Relaxed structures from a DFT study of the etch step (*Ge)2(*GeH)Ge• + CCl4(g) → (*Ge)2(*GeH)GeCl + CCl3(g) (the dangling bond taking Cl from CCl4) on Ge(100)-(2×1), with one H on each dimer atom

They can include metastable forms, forms that only their symmetry keeps from distorting, and reference structures, such as a clean host or a free molecule. Many lattices were held, and may come from another functional. Learned potentials proposed many of the starting structures, and made any amorphous part.

A slab (1 C, 4 Cl, 56 Ge and 23 H atoms, net moment 1 μB), relaxed in r2SCAN+rVV10 with the first 32 atoms held:
84
Lattice="11.3135 0 0 0 11.3135 0 0 0 27.5" pbc="T T F"
H 3.677 0.849 6.007
H 9.331 0.846 6
H 4.808 1.98 6.007
H 10.467 1.982 6
H 0.846 3.674 6
H 6.505 3.677 6.007
H 1.982 4.811 6
H 7.637 4.808 6.007
H 3.674 6.503 6
H 9.334 6.505 6.007
H 4.811 7.639 6
H 10.465 7.637 6.007
H 0.849 9.334 6.007
H 6.503 9.331 6
H 1.98 10.465 6.007
H 7.639 10.467 6
Ge 2.828 0 6.937
Ge 8.485 0 6.937
Ge 0 2.828 6.937
Ge 5.657 2.828 6.937
Ge 2.828 5.657 6.937
Ge 8.485 5.657 6.937
Ge 0 8.485 6.937
Ge 5.657 8.485 6.937
Ge 1.414 1.414 8.352
Ge 7.071 1.414 8.352
Ge 4.243 4.243 8.352
Ge 9.899 4.243 8.352
Ge 1.414 7.071 8.352
Ge 7.071 7.071 8.352
Ge 4.243 9.899 8.352
Ge 9.899 9.899 8.352
Ge 11.289 0.023 9.763
Ge 8.507 2.806 9.765
Ge 2.807 2.852 9.764
Ge 0.022 5.634 9.762
Ge 5.632 5.681 9.764
Ge 2.848 8.465 9.764
Ge 8.465 8.504 9.764
Ge 5.679 11.293 9.761
Ge 4.243 1.416 11.094
Ge 7.068 4.244 11.093
Ge 9.901 7.07 11.098
Ge 1.411 9.899 11.096
Ge 9.899 1.414 11.266
Ge 1.415 4.245 11.262
Ge 4.24 7.072 11.265
Ge 7.071 9.899 11.258
Ge 2.827 0.003 12.455
Ge 5.665 2.829 12.464
Ge 8.483 5.648 12.463
Ge 0.003 8.481 12.468
Ge 0.005 2.83 12.723
Ge 2.824 5.662 12.731
Ge 5.652 8.491 12.722
Ge 8.485 11.307 12.725
Ge 1.497 1.334 14.017
Ge 6.991 1.485 14.023
Ge 4.322 4.173 14.022
Ge 9.826 4.321 14.018
Ge 7.14 6.997 14.019
Ge 1.335 7.153 14.04
Ge 9.981 9.816 14.021
Ge 4.16 9.987 14.014
Ge 5.122 0.532 15.286
Ge 3.358 2.304 15.279
Ge 7.968 3.346 15.275
Ge 6.192 5.126 15.289
Ge 10.774 6.185 15.289
Ge 9.008 7.955 15.281
Ge 2.304 9.026 15.284
Ge 0.529 10.787 15.281
H 5.498 0.143 16.735
H 2.97 2.691 16.724
H 8.352 2.967 16.724
H 11.124 5.786 16.742
H 8.618 8.336 16.727
H 2.699 8.672 16.731
H 0.146 11.173 16.729
Cl 4.601 6.205 17.807
Cl 1.852 6.494 18.698
C 3.542 6.736 19.166
Cl 3.836 8.446 19.509
Cl 3.909 5.77 20.599

A slab (1 C, 4 Cl, 56 Ge and 23 H atoms, net moment 1 μB), relaxed in r2SCAN+rVV10 with the first 32 atoms held:
84
Lattice="11.3135 0 0 0 11.3135 0 0 0 27.5" pbc="T T F"
H 3.677 0.849 6.007
H 9.331 0.846 6
H 4.808 1.98 6.007
H 10.467 1.982 6
H 0.846 3.674 6
H 6.505 3.677 6.007
H 1.982 4.811 6
H 7.637 4.808 6.007
H 3.674 6.503 6
H 9.334 6.505 6.007
H 4.811 7.639 6
H 10.465 7.637 6.007
H 0.849 9.334 6.007
H 6.503 9.331 6
H 1.98 10.465 6.007
H 7.639 10.467 6
Ge 2.828 0 6.937
Ge 8.485 0 6.937
Ge 0 2.828 6.937
Ge 5.657 2.828 6.937
Ge 2.828 5.657 6.937
Ge 8.485 5.657 6.937
Ge 0 8.485 6.937
Ge 5.657 8.485 6.937
Ge 1.414 1.414 8.352
Ge 7.071 1.414 8.352
Ge 4.243 4.243 8.352
Ge 9.899 4.243 8.352
Ge 1.414 7.071 8.352
Ge 7.071 7.071 8.352
Ge 4.243 9.899 8.352
Ge 9.899 9.899 8.352
Ge 11.29 0.022 9.764
Ge 8.508 2.805 9.764
Ge 2.806 2.854 9.764
Ge 0.022 5.635 9.761
Ge 5.631 5.681 9.761
Ge 2.847 8.466 9.765
Ge 8.464 8.507 9.765
Ge 5.677 11.295 9.762
Ge 4.24 1.416 11.096
Ge 7.067 4.244 11.088
Ge 9.905 7.073 11.095
Ge 1.412 9.901 11.1
Ge 9.899 1.412 11.266
Ge 1.412 4.245 11.262
Ge 4.239 7.072 11.264
Ge 7.07 9.903 11.259
Ge 2.828 0.004 12.465
Ge 5.657 2.832 12.463
Ge 8.484 5.656 12.452
Ge 0.004 8.482 12.473
Ge 0.005 2.826 12.725
Ge 2.818 5.664 12.73
Ge 5.65 8.496 12.72
Ge 8.484 11.31 12.728
Ge 1.496 1.335 14.028
Ge 6.986 1.487 14.023
Ge 4.297 4.154 14.024
Ge 9.823 4.324 14.01
Ge 7.164 7.019 14.005
Ge 1.334 7.153 14.048
Ge 9.981 9.818 14.027
Ge 4.16 9.985 14.025
Ge 6.215 5.113 15.212
Ge 5.126 0.53 15.295
Ge 3.355 2.294 15.307
Ge 7.978 3.338 15.275
Ge 10.769 6.182 15.288
Ge 9.015 7.961 15.297
Ge 2.306 9.021 15.3
Ge 0.531 10.784 15.29
H 5.515 0.148 16.741
H 8.312 3.015 16.748
H 11.094 5.767 16.741
H 8.622 8.33 16.744
H 2.698 8.659 16.748
H 0.146 11.171 16.736
H 2.975 2.679 16.753
Cl 5.726 5.665 17.277
Cl 2.074 5.839 18.191
C 3.359 6.163 19.27
Cl 3.634 7.797 19.674
Cl 3.686 4.995 20.465

A slab (1 C, 4 Cl, 56 Ge and 23 H atoms, net moment 1 μB), relaxed in r2SCAN+rVV10 with the first 32 atoms held:
84
Lattice="11.3135 0 0 0 11.3135 0 0 0 27.5" pbc="T T F"
H 3.677 0.849 6.007
H 9.331 0.846 6
H 4.808 1.98 6.007
H 10.467 1.982 6
H 0.846 3.674 6
H 6.505 3.677 6.007
H 1.982 4.811 6
H 7.637 4.808 6.007
H 3.674 6.503 6
H 9.334 6.505 6.007
H 4.811 7.639 6
H 10.465 7.637 6.007
H 0.849 9.334 6.007
H 6.503 9.331 6
H 1.98 10.465 6.007
H 7.639 10.467 6
Ge 2.828 0 6.937
Ge 8.485 0 6.937
Ge 0 2.828 6.937
Ge 5.657 2.828 6.937
Ge 2.828 5.657 6.937
Ge 8.485 5.657 6.937
Ge 0 8.485 6.937
Ge 5.657 8.485 6.937
Ge 1.414 1.414 8.352
Ge 7.071 1.414 8.352
Ge 4.243 4.243 8.352
Ge 9.899 4.243 8.352
Ge 1.414 7.071 8.352
Ge 7.071 7.071 8.352
Ge 4.243 9.899 8.352
Ge 9.899 9.899 8.352
Ge 11.289 0.024 9.765
Ge 8.504 2.809 9.768
Ge 2.809 2.851 9.766
Ge 0.022 5.634 9.763
Ge 5.631 5.682 9.764
Ge 2.848 8.466 9.766
Ge 8.465 8.504 9.766
Ge 5.679 11.291 9.761
Ge 4.246 1.415 11.097
Ge 7.065 4.248 11.099
Ge 9.901 7.069 11.1
Ge 1.411 9.902 11.097
Ge 9.898 1.416 11.267
Ge 1.415 4.245 11.263
Ge 4.24 7.074 11.267
Ge 7.07 9.899 11.26
Ge 2.827 0.006 12.459
Ge 5.661 2.833 12.472
Ge 8.48 5.653 12.47
Ge 0.001 8.485 12.466
Ge 0.002 2.833 12.727
Ge 2.821 5.665 12.732
Ge 5.65 8.495 12.728
Ge 8.48 11.311 12.728
Ge 1.496 1.34 14.02
Ge 6.99 1.491 14.032
Ge 4.315 4.176 14.029
Ge 9.822 4.324 14.027
Ge 7.138 7.003 14.028
Ge 1.331 7.158 14.037
Ge 9.978 9.82 14.02
Ge 4.156 9.989 14.023
Ge 5.12 0.536 15.293
Ge 3.355 2.309 15.289
Ge 7.965 3.351 15.286
Ge 6.189 5.128 15.284
Ge 10.775 6.192 15.292
Ge 9.008 7.961 15.286
Ge 2.293 9.03 15.287
Ge 0.525 10.793 15.281
H 5.498 0.152 16.743
H 2.973 2.699 16.735
H 8.339 2.979 16.738
H 11.134 5.798 16.743
H 8.619 8.342 16.734
H 2.675 8.678 16.737
H 0.143 11.175 16.73
Cl 4.577 6.304 17.779
Cl 1.891 6.631 18.849
C 3.609 6.902 19.178
Cl 3.915 8.63 19.411
Cl 4.085 6.013 20.63

A slab (1 C, 4 Cl, 56 Ge and 23 H atoms, net moment 1 μB), relaxed in r2SCAN+rVV10 with the first 32 atoms held:
84
Lattice="11.3135 0 0 0 11.3135 0 0 0 27.5" pbc="T T F"
H 3.677 0.849 6.007
H 9.331 0.846 6
H 4.808 1.98 6.007
H 10.467 1.982 6
H 0.846 3.674 6
H 6.505 3.677 6.007
H 1.982 4.811 6
H 7.637 4.808 6.007
H 3.674 6.503 6
H 9.334 6.505 6.007
H 4.811 7.639 6
H 10.465 7.637 6.007
H 0.849 9.334 6.007
H 6.503 9.331 6
H 1.98 10.465 6.007
H 7.639 10.467 6
Ge 2.828 0 6.937
Ge 8.485 0 6.937
Ge 0 2.828 6.937
Ge 5.657 2.828 6.937
Ge 2.828 5.657 6.937
Ge 8.485 5.657 6.937
Ge 0 8.485 6.937
Ge 5.657 8.485 6.937
Ge 1.414 1.414 8.352
Ge 7.071 1.414 8.352
Ge 4.243 4.243 8.352
Ge 9.899 4.243 8.352
Ge 1.414 7.071 8.352
Ge 7.071 7.071 8.352
Ge 4.243 9.899 8.352
Ge 9.899 9.899 8.352
Ge 11.29 0.023 9.763
Ge 8.506 2.807 9.766
Ge 2.809 2.85 9.765
Ge 0.023 5.633 9.762
Ge 5.633 5.68 9.763
Ge 2.85 8.463 9.764
Ge 8.466 8.504 9.765
Ge 5.68 11.291 9.761
Ge 4.245 1.413 11.095
Ge 7.067 4.245 11.096
Ge 9.904 7.07 11.098
Ge 1.413 9.9 11.092
Ge 9.9 1.414 11.265
Ge 1.416 4.243 11.262
Ge 4.242 7.071 11.265
Ge 7.073 9.899 11.259
Ge 2.828 0.001 12.456
Ge 5.667 2.827 12.468
Ge 8.484 5.648 12.465
Ge 0.007 8.484 12.464
Ge 0.005 2.827 12.726
Ge 2.825 5.66 12.731
Ge 5.653 8.492 12.724
Ge 8.485 11.309 12.728
Ge 1.499 1.333 14.019
Ge 6.994 1.487 14.03
Ge 4.317 4.168 14.026
Ge 9.825 4.32 14.021
Ge 7.145 7.003 14.022
Ge 1.336 7.154 14.035
Ge 9.987 9.82 14.019
Ge 4.161 9.986 14.018
Ge 5.123 0.532 15.289
Ge 3.356 2.301 15.286
Ge 7.969 3.347 15.286
Ge 6.192 5.127 15.283
Ge 10.777 6.187 15.284
Ge 9.015 7.96 15.278
Ge 2.306 9.02 15.29
Ge 0.534 10.786 15.285
H 5.5 0.144 16.738
H 2.966 2.679 16.733
H 8.358 2.965 16.732
H 11.133 5.792 16.734
H 8.631 8.34 16.727
H 2.7 8.653 16.737
H 0.149 11.17 16.733
Cl 4.323 5.582 17.832
Cl 1.758 6.5 18.864
C 3.246 5.637 19.275
Cl 2.856 3.983 19.765
Cl 4.078 6.473 20.591

A slab (1 C, 4 Cl, 56 Ge and 23 H atoms, net moment 1 μB), relaxed in r2SCAN+rVV10 with the first 32 atoms held:
84
Lattice="11.3135 0 0 0 11.3135 0 0 0 27.5" pbc="T T F"
H 3.677 0.849 6.007
H 9.331 0.846 6
H 4.808 1.98 6.007
H 10.467 1.982 6
H 0.846 3.674 6
H 6.505 3.677 6.007
H 1.982 4.811 6
H 7.637 4.808 6.007
H 3.674 6.503 6
H 9.334 6.505 6.007
H 4.811 7.639 6
H 10.465 7.637 6.007
H 0.849 9.334 6.007
H 6.503 9.331 6
H 1.98 10.465 6.007
H 7.639 10.467 6
Ge 2.828 0 6.937
Ge 8.485 0 6.937
Ge 0 2.828 6.937
Ge 5.657 2.828 6.937
Ge 2.828 5.657 6.937
Ge 8.485 5.657 6.937
Ge 0 8.485 6.937
Ge 5.657 8.485 6.937
Ge 1.414 1.414 8.352
Ge 7.071 1.414 8.352
Ge 4.243 4.243 8.352
Ge 9.899 4.243 8.352
Ge 1.414 7.071 8.352
Ge 7.071 7.071 8.352
Ge 4.243 9.899 8.352
Ge 9.899 9.899 8.352
Ge 11.29 0.024 9.763
Ge 2.809 2.85 9.765
Ge 8.507 2.808 9.765
Ge 0.021 5.633 9.762
Ge 5.633 5.681 9.764
Ge 2.852 8.463 9.762
Ge 8.465 8.504 9.765
Ge 5.681 11.291 9.762
Ge 4.244 1.412 11.097
Ge 7.07 4.246 11.097
Ge 9.901 7.069 11.098
Ge 1.416 9.9 11.088
Ge 9.899 1.415 11.265
Ge 1.413 4.241 11.261
Ge 4.243 7.072 11.265
Ge 7.071 9.898 11.261
Ge 5.668 2.826 12.467
Ge 8.484 5.651 12.47
Ge 0.007 8.485 12.454
Ge 2.827 11.312 12.46
Ge 0.001 2.829 12.729
Ge 2.821 5.661 12.724
Ge 5.655 8.489 12.728
Ge 8.485 11.31 12.724
Ge 1.493 1.329 14.02
Ge 6.995 1.486 14.029
Ge 4.31 4.166 14.018
Ge 9.825 4.324 14.031
Ge 7.143 6.997 14.03
Ge 1.33 7.154 14.024
Ge 9.986 9.817 14.007
Ge 4.16 9.982 14.023
Ge 5.126 0.529 15.289
Ge 3.356 2.296 15.279
Ge 7.961 3.351 15.286
Ge 6.175 5.122 15.288
Ge 10.778 6.195 15.291
Ge 9.014 7.968 15.275
Ge 2.3 9.015 15.288
Ge 0.526 10.781 15.284
H 5.502 0.151 16.74
H 2.977 2.687 16.726
H 8.338 2.975 16.738
H 11.158 5.819 16.742
H 8.652 8.392 16.712
H 2.686 8.63 16.735
H 0.137 11.166 16.731
Cl 6.471 6.672 18.054
Cl 6.754 9.413 18.968
C 7.045 7.721 19.399
Cl 8.775 7.454 19.649
Cl 6.163 7.321 20.878

A slab (1 C, 4 Cl, 56 Ge and 23 H atoms, net moment 1 μB), relaxed in r2SCAN+rVV10 with the first 32 atoms held:
84
Lattice="11.3135 0 0 0 11.3135 0 0 0 27.5" pbc="T T F"
H 3.677 0.849 6.007
H 9.331 0.846 6
H 4.808 1.98 6.007
H 10.467 1.982 6
H 0.846 3.674 6
H 6.505 3.677 6.007
H 1.982 4.811 6
H 7.637 4.808 6.007
H 3.674 6.503 6
H 9.334 6.505 6.007
H 4.811 7.639 6
H 10.465 7.637 6.007
H 0.849 9.334 6.007
H 6.503 9.331 6
H 1.98 10.465 6.007
H 7.639 10.467 6
Ge 2.828 0 6.937
Ge 8.485 0 6.937
Ge 0 2.828 6.937
Ge 5.657 2.828 6.937
Ge 2.828 5.657 6.937
Ge 8.485 5.657 6.937
Ge 0 8.485 6.937
Ge 5.657 8.485 6.937
Ge 1.414 1.414 8.352
Ge 7.071 1.414 8.352
Ge 4.243 4.243 8.352
Ge 9.899 4.243 8.352
Ge 1.414 7.071 8.352
Ge 7.071 7.071 8.352
Ge 4.243 9.899 8.352
Ge 9.899 9.899 8.352
Ge 11.29 0.023 9.763
Ge 2.81 2.849 9.765
Ge 8.507 2.807 9.766
Ge 0.023 5.633 9.763
Ge 5.632 5.681 9.764
Ge 2.85 8.463 9.764
Ge 8.465 8.504 9.765
Ge 5.681 11.291 9.763
Ge 4.245 1.413 11.098
Ge 7.067 4.245 11.097
Ge 9.9 7.069 11.098
Ge 1.413 9.9 11.092
Ge 9.899 1.414 11.265
Ge 1.416 4.242 11.262
Ge 4.241 7.072 11.266
Ge 7.072 9.897 11.262
Ge 2.827 0 12.458
Ge 5.666 2.828 12.471
Ge 8.483 5.647 12.468
Ge 0.002 8.484 12.461
Ge 0.004 2.829 12.725
Ge 2.826 5.658 12.73
Ge 5.654 8.488 12.728
Ge 8.484 11.309 12.727
Ge 1.496 1.334 14.018
Ge 6.993 1.487 14.031
Ge 4.323 4.174 14.032
Ge 9.825 4.319 14.026
Ge 7.142 6.995 14.029
Ge 1.332 7.152 14.026
Ge 9.983 9.818 14.019
Ge 4.16 9.984 14.02
Ge 5.122 0.531 15.291
Ge 3.356 2.302 15.282
Ge 7.967 3.347 15.288
Ge 6.189 5.128 15.308
Ge 10.781 6.187 15.287
Ge 9.014 7.957 15.281
Ge 2.295 9.021 15.279
Ge 0.529 10.787 15.282
H 5.498 0.145 16.741
H 2.966 2.683 16.728
H 8.356 2.961 16.735
H 11.152 5.799 16.737
H 8.629 8.34 16.728
H 2.675 8.658 16.727
H 0.149 11.165 16.732
Cl 4.458 6.457 17.995
Cl 1.775 6.864 19.023
C 3.495 7.158 19.329
Cl 3.796 8.9 19.424
Cl 3.963 6.395 20.854
